We ran LDA on ordered Sn₀.₅Si₀.₅O₂ in Cmmm and found that its volume is 9.6 Å³ per atom.
We ran r²SCAN on SnSi₂O₆ in C2 (at 6 GPa) and found that its volume is 12.2 Å³ per atom.